Computed values

- SnNbF6 (space group C2/m): r2SCAN shifted to the HSE06 gap long-wavelength refractive index 1.60, clamped-ion dielectric permittivity ε(∞) 2.56, refractive index at 589 nm 1.67, static electronic birefringence 0.027, birefringence Δn at 589 nm 0.065, lowest photon energy with direct absorption coefficient α_dir ≥ 1 μm⁻¹ 2.27 eV
- Rb(N2)(N3) (space group Pmmn): r2SCAN+rVV10 shifted to the HSE06 gap long-wavelength refractive index 1.64, clamped-ion dielectric permittivity ε(∞) 2.70, refractive index at 589 nm 1.68, static electronic birefringence 0.500, birefringence Δn at 589 nm 0.532, Abbe number (ν_d) 25
- Rb2KTlF6 (space group C2/m): r2SCAN shifted to the HSE06 gap long-wavelength refractive index 1.47, clamped-ion dielectric permittivity ε(∞) 2.15, refractive index at 589 nm 1.48, static electronic birefringence 0.005, birefringence Δn at 589 nm 0.005, Abbe number (ν_d) 61
- C2H8NO3P (space group P2_12_12_1): r2SCAN+rVV10 shifted to the HSE06 gap long-wavelength refractive index 1.56, clamped-ion dielectric permittivity ε(∞) 2.44, refractive index at 589 nm 1.57, static electronic birefringence 0.022, birefringence Δn at 589 nm 0.022, Abbe number (ν_d) 76